DFT results

Y-doped InGaZnO4 (R3m, 11.1% of Zn sites substituted, 1.4×10²¹ cm⁻³) (Ga and Zn on separate crystal planes, periodically arranged neutral dopants, cell fixed to the undoped r2SCAN one, spin-orbit interaction omitted) was studied in LAK on r²SCAN geometries (remark: the same calculation in HSE06 missed its lab check), where its calculated bandgap shift upon doping, measured between the host-like band edges equals 0.202 eV.
Within HSE06 on r²SCAN geometries, c-BN:Si (F-43m) with Si_B on 3.12% of B sites, 2.7×10²¹ cm⁻³ (neutral dopants in a periodic supercell, undoped r2SCAN lattice parameters, without SOC) (remark: this method missed its lab check) is found to have a calculated bandgap shift upon doping, measured between the host-like band edges of -0.285 eV.
Within r²SCAN on r²SCAN+rVV10 geometries, 2H-MoS2 (P63/mmc) with 6.25% of the S atoms replaced by Sb (2.3×10²¹ cm⁻³) (layered bulk, neutral dopants in a periodic supercell, undoped r2SCAN+rVV10 lattice parameters, without SOC) (remark: not checked against measurements; its carriers are neither clearly free nor bound) is found to have a calculated bandgap shift upon doping, measured between the host-like band edges of -0.172 eV.
cerium-doped Zn2SnO4 (P4122) (Ce on 6.25% of Sn sites, 7.7 × 10²⁰ Ce atoms per cm³) (neutral dopants in a periodic supercell, undoped r2SCAN lattice parameters, without SOC) was studied in LAK on r²SCAN geometries (remark: the same calculation in HSE06 missed its lab check; other states lie between the host-like edges), where its calculated bandgap shift upon doping, measured between the host-like band edges equals 0.098 eV.
Within r2SCAN, BP (F-43m) with Se on 6.25% of the P sites (2.7×10²¹ cm⁻³) (periodic array of neutral dopants, at the undoped r2SCAN lattice, no spin-orbit coupling) (remark: the same calculation in HSE06 missed its lab check) is found to have a calculated bandgap shift upon doping, measured between the host-like band edges of -0.016 eV.
crystalline AlSb (F-43m) containing 6.25 Ge_Sb impurities per hundred Sb sites (1.1×10²¹ cm⁻³) (regular array of uncharged dopant atoms, r2SCAN+rVV10-optimized cell of the undoped host, spin-orbit effects omitted) was studied in r2SCAN (remark: the same calculation in HSE06 missed its lab check), where its calculated bandgap shift upon doping, measured between the host-like band edges equals -0.046 eV.
Within LAK on r²SCAN geometries, diamond (Fd-3m) with 3.12% of the C atoms replaced by Sb (5.5×10²¹ cm⁻³) (neutral dopants in a periodic supercell, undoped r2SCAN lattice parameters, without SOC) (remark: the same calculation in HSE06 missed its lab check) is found to have a calculated bandgap shift upon doping, measured between the host-like band edges of -0.610 eV.
Within r2SCAN, Ti-doped 4H-SiC (P6₃mc, 1.3×10²¹ cm⁻³, 2.78% of Si sites substituted) (neutral dopants periodically arranged on quasi-cubic sites (4 C neighbors, symmetry 3m), undoped lattice constants from r2SCAN, SOC omitted) (remark: the same calculation in HSE06 missed its lab check; another form is close in energy, and other methods may prefer it; other states lie between the host-like edges) is found to have a calculated bandgap shift upon doping, measured between the host-like band edges of -0.035 eV.
Within LAK on r²SCAN geometries, α-Ga2O3 (R-3c) with 1.56 % of the Ga atoms substituted by Mo, i.e. 6.5×10²⁰ Mo per cm³ (neutral dopants in a periodic supercell, undoped r2SCAN lattice parameters, without SOC) (remark: not checked against measurements; other states lie between the host-like edges) is found to have a calculated bandgap shift upon doping, measured between the host-like band edges of 0.067 eV.
InGaZnO4 (R3m) with [Sc_Zn] = 7.7×10²⁰ cm⁻³ (6.25% of all Zn sites) (Ga and Zn on separate crystal planes, periodically arranged neutral dopants, cell fixed to the undoped r2SCAN one, spin-orbit interaction omitted) was studied in TASK on r²SCAN geometries (remark: the same calculation in HSE06 missed its lab check), where its calculated bandgap shift upon doping, measured between the host-like band edges equals 0.054 eV.
Within r2SCAN, 3C-SiC (F-43m) with Ti on 1.56% of the Si sites (7.6×10²⁰ cm⁻³) (periodic array of neutral dopants, at the undoped r2SCAN lattice, no spin-orbit coupling) (remark: the same calculation in HSE06 missed its lab check) is found to have a calculated bandgap shift upon doping, measured between the host-like band edges of 0.051 eV.
In-site-doped InAs (F-43m) with 2.8×10²⁰ Ga atoms per cm³ (1.56% of that sublattice) (regular array of uncharged dopant atoms, r2SCAN+rVV10-optimized cell of the undoped host, spin-orbit effects omitted) was studied in TASK on r²SCAN geometries (remark: the same calculation in HSE06 missed its lab check), where its calculated bandgap shift upon doping, measured between the host-like band edges equals -0.015 eV.
InAlP2 (P-4m2) with Sn on 3.12% of the Al sites (3.4×10²⁰ cm⁻³) (ordered alloy, periodic array of neutral dopants, at the undoped r2SCAN lattice, no spin-orbit coupling) was studied in r2SCAN (remark: not checked against measurements; its carriers are neither clearly free nor bound), where its calculated bandgap shift upon doping, measured between the host-like band edges equals -0.004 eV.
Within LAK on r²SCAN geometries, α-Ga2O3 (R-3c) with Cl on 2.08% of the O sites (1.3×10²¹ cm⁻³) (periodic array of neutral dopants, at the undoped r2SCAN lattice, no spin-orbit coupling) (remark: the same calculation in HSE06 missed its lab check) is found to have a calculated bandgap shift upon doping, measured between the host-like band edges of 0.039 eV.
InGaZnO4 (R3m) with La on 11.1% of the Ga sites (1.4×10²¹ cm⁻³) (crystal with Ga and Zn in separate layers, periodic array of neutral dopants, at the undoped r2SCAN lattice, no spin-orbit coupling) was studied in r2SCAN (remark: the same calculation in HSE06 missed its lab check), where its calculated bandgap shift upon doping, measured between the host-like band edges equals 0.130 eV.
SiGe (F-43m) with Be on 6.25% of the Ge sites (1.5×10²¹ cm⁻³) (ordered alloy, periodic array of neutral dopants, at the undoped r2SCAN lattice, no spin-orbit coupling) was studied in r2SCAN (remark: the same calculation in HSE06 missed its lab check), where its calculated bandgap shift upon doping, measured between the host-like band edges equals -0.122 eV.
Sb-doped InGaZnO4 (R3m, 11.1% of Zn sites substituted, 1.4×10²¹ cm⁻³) (layered Ga/Zn ordering, periodically repeated neutral impurities of C_s symmetry, r2SCAN lattice of the pure host crystal, spin-orbit coupling not included) was studied in LAK on r²SCAN geometries (remark: the same calculation in HSE06 missed its lab check; another form is close in energy, and other methods may prefer it), where its calculated bandgap shift upon doping, measured between the host-like band edges equals 0.711 eV.
Si3Ge (P-4m2) with S on 2.08% of the Si sites (7.5×10²⁰ cm⁻³) (ordered alloy, periodic array of neutral dopants, site beside 2 Si and 2 Ge, at the undoped r2SCAN lattice, site symmetry mm2, no spin-orbit coupling) was studied in r2SCAN (remark: not checked against measurements; another form is close in energy, and other methods may prefer it; its carriers are neither clearly free nor bound), where its calculated bandgap shift upon doping, measured between the host-like band edges equals 0.044 eV.
As-site-doped AlAs (F-43m) with 6.8×10²⁰ Te atoms per cm³ (3.12% of that sublattice) (neutral dopants in a periodic supercell, undoped r2SCAN lattice parameters, without SOC) was studied in HSE06 on r²SCAN geometries (remark: this method missed its lab check), where its calculated bandgap shift upon doping, measured between the host-like band edges equals -0.023 eV.
Te-site-doped CdTe (F-43m) with 2.3×10²⁰ I atoms per cm³ (1.56% of that sublattice) (regular array of uncharged dopant atoms, r2SCAN+rVV10-optimized cell of the undoped host, spin-orbit effects omitted) was studied in LAK on r²SCAN geometries (remark: the same calculation in HSE06 missed its lab check), where its calculated bandgap shift upon doping, measured between the host-like band edges equals -0.008 eV.
Within LAK on r²SCAN+rVV10 geometries, 2H-MoTe2 (space group P63/mmc) with V replacing 2% of the Mo atoms (2.6×10²⁰ cm⁻³) (layered bulk, neutral dopants in a periodic supercell, undoped r2SCAN+rVV10 lattice parameters, without SOC) (remark: the same calculation in HSE06 missed its lab check) is found to have a calculated bandgap shift upon doping, measured between the host-like band edges of -0.030 eV.
Within TASK on r²SCAN geometries, c-BN:C (F-43m) with C_N on 3.12% of N sites, 2.7×10²¹ cm⁻³ (ordered neutral dopants, r2SCAN lattice parameters of the pristine host, site symmetry -43m, spin-orbit coupling neglected) (remark: the same calculation in HSE06 missed its lab check; another form is close in energy, and other methods may prefer it) is found to have a calculated bandgap shift upon doping, measured between the host-like band edges of -0.264 eV.
2H-WS2 (P63/mmc) with Te on 2.08% of the S sites (7.7×10²⁰ cm⁻³) (bulk layered crystal, periodic array of neutral dopants, at the undoped r2SCAN+rVV10 lattice, no spin-orbit coupling) was studied in r²SCAN on r²SCAN+rVV10 geometries (remark: the same calculation in HSE06 missed its lab check), where its calculated bandgap shift upon doping, measured between the host-like band edges equals -0.034 eV.
the P63mc phase of GaN incorporating 1.2×10²¹ Ti atoms per cm³ in place of 2.78% of its Ga atoms (periodic neutral doping, host r2SCAN lattice, single mirror plane at the site, without spin-orbit coupling) was studied in r2SCAN (remark: the same calculation in HSE06 missed its lab check; another form is close in energy, and other methods may prefer it; dopant states pin the Fermi level, so the carrier count is an estimate), where its calculated bandgap shift upon doping, measured between the host-like band edges equals 0.111 eV.
hexagonal AlN (P63mc) in which Si substitutes for 1.39% of the Al (dopant concentration 6.7×10²⁰ cm⁻³) (periodic neutral doping, host r2SCAN lattice, single mirror plane at the site, without spin-orbit coupling) was studied in TASK on r²SCAN geometries (remark: not checked against measurements; another form is close in energy, and other methods may prefer it; other states lie between the host-like edges), where its calculated bandgap shift upon doping, measured between the host-like band edges equals -0.001 eV.
In2O3 (Ia-3) with Ti on 1.56% of the In sites (4.8×10²⁰ cm⁻³) (periodic array of neutral dopants, site beside 6 O, at the undoped r2SCAN lattice, site symmetry 2, no spin-orbit coupling) was studied in LAK on r²SCAN geometries (remark: the same calculation in HSE06 missed its lab check; another form is close in energy, and other methods may prefer it), where its calculated bandgap shift upon doping, measured between the host-like band edges equals 0.039 eV.
Within TASK on r²SCAN geometries, c-BN:O (F-43m) with O_N on 6.25% of N sites, 5.3×10²¹ cm⁻³ (neutral dopants in a periodic supercell, undoped r2SCAN lattice parameters, without SOC) (remark: the same calculation in HSE06 missed its lab check) is found to have a calculated bandgap shift upon doping, measured between the host-like band edges of 0.026 eV.
BP (F-43m) with O on 1.56% of the P sites (6.7×10²⁰ cm⁻³) (periodic array of neutral dopants, at the undoped r2SCAN lattice, site symmetry 3m, no spin-orbit coupling) was studied in r2SCAN (remark: not checked against measurements; other states lie between the host-like edges), where its calculated bandgap shift upon doping, measured between the host-like band edges equals 0.039 eV.
Within TASK on r²SCAN geometries, titanium-doped Zn2SnO4 (P4122) (Ti on 6.25% of Sn sites, 7.7 × 10²⁰ Ti atoms per cm³) (neutral dopants in a periodic supercell, undoped r2SCAN lattice parameters, without SOC) (remark: the same calculation in HSE06 missed its lab check) is found to have a calculated bandgap shift upon doping, measured between the host-like band edges of 0.084 eV.
Within TASK on r²SCAN geometries, P-4m2 InAlP2 with 3.4×10²⁰ Zn atoms/cm³ occupying 3.12% of the In positions (non-SOC calculation, ordered alloy host at its undoped r2SCAN lattice constants, periodic neutral impurity array) (remark: the same calculation in HSE06 missed its lab check; the band edge that is followed isn't the host's outermost in this method) is found to have a calculated bandgap shift upon doping, measured between the host-like band edges of -0.018 eV.
GaAs (F-43m) with Zr on 3.12% of the Ga sites (6.9×10²⁰ cm⁻³) (periodic array of neutral dopants, at the undoped r2SCAN lattice, no spin-orbit coupling) was studied in TASK on r²SCAN geometries (remark: not checked against measurements), where its calculated bandgap shift upon doping, measured between the host-like band edges equals 0.127 eV.
AlSb (F-43m) with Ge on 3.12% of the Sb sites (5.4×10²⁰ cm⁻³) (periodic array of neutral dopants, at the undoped r2SCAN+rVV10 lattice, no spin-orbit coupling) was studied in TASK on r²SCAN geometries (remark: the same calculation in HSE06 missed its lab check), where its calculated bandgap shift upon doping, measured between the host-like band edges equals -0.037 eV.